DFT results

orthorhombic RbSb$_2$(C$_2$O$_4$)F$_5$ [P2$_1$2$_1$2$_1$] by r²SCAN -> calculated direct band gap with SOC 3.56 eV
rhombohedral ZrH$_2$Po [R3m] by r²SCAN -> calculated direct band gap with SOC 0.46 eV
tetragonal NaAgAl$_2$Te$_4$ [I$\bar{4}$] by r2SCAN+rVV10 -> calculated direct band gap with SOC 1.86 eV
monoclinic AcInSe$_3$ [C2/m] by r2SCAN+rVV10 -> calculated direct band gap with SOC 1.49 eV
orthorhombic C$_6$H$_4$INS$_2$ [P2$_1$2$_1$2$_1$] by r2SCAN+rVV10 -> calculated direct band gap with SOC 1.13 eV
triclinic SnSeCl [P$\bar{1}$] by r2SCAN+rVV10 -> calculated direct band gap with SOC 1.80 eV
monoclinic C$_2$H$_{10}$N$_2$OS$_3$W [P2$_1$/c] by r2SCAN+rVV10 -> calculated direct band gap with SOC 2.81 eV
monoclinic AcAl(PO$_4$)$_2$ [C2/m] by r²SCAN -> calculated direct band gap with SOC 5.79 eV
monoclinic Ta$_2$O$_3$(SO$_3$)$_2$ [P2$_1$/c] by r²SCAN -> calculated direct band gap with SOC 2.94 eV
monoclinic CoSI [C2/m] by r2SCAN+rVV10 -> calculated direct band gap with SOC 0.64 eV
monoclinic Pb(XeF$_2$)$_3$(PF$_6$)$_2$ [C2/m] by r2SCAN+rVV10 -> calculated direct band gap with SOC 3.24 eV
orthorhombic TlGeI$_3$ [Pnma] by r2SCAN+rVV10 -> calculated direct band gap with SOC 2.00 eV
tetragonal AuF$_2$ (gold difluoride) [I4/mcm] by r²SCAN -> calculated direct band gap with SOC 0.55 eV
tetragonal Tl$_2$PbBr$_2$F$_2$ [I4/mmm] by r2SCAN+rVV10 -> calculated direct band gap with SOC 2.54 eV
monoclinic RbCu$_2$ICl$_2$ [P2$_1$/m] by r2SCAN+rVV10 -> calculated direct band gap with SOC 2.40 eV
orthorhombic LiAg$_2$IBr$_2$ [Cmc2$_1$] by r2SCAN+rVV10 -> calculated direct band gap with SOC 2.34 eV